According to LAK on r2SCAN geometries, a Ga atom (bonded to 4 O; 3.93 Å from the defect) at an O vacancy (charge 0; the missing O was bonded to 2 Ga and 1 Zn; nearest metals Ga at 1.3 Å, Zn at 1.9 Å, Ga at 2.5 Å, Ga at 3.1 Å and Zn at 3.4 Å) in amorphous InGaZnO4 (remark: such values missed their lab check; a learned potential made the glass) has a ⁷¹Ga QCC (C_Q) of -11.1 MHz.